Simulation summary

Calculations on the (0 1 0) facet of orthorhombic FeNiB2 (Pmc21) (thickness t = 7.9 Å) with r2SCAN meta-GGA (remark: doubtful) yield a N(E) within ~0.2 eV of EF of 0.744 states/eV per atom. Calculations on HfTiB2 (Pmn21) with DFT (PBEsol) (remark: without LO-TO splitting) yield a highest optical phonon frequency at Γ of 725 cm-1.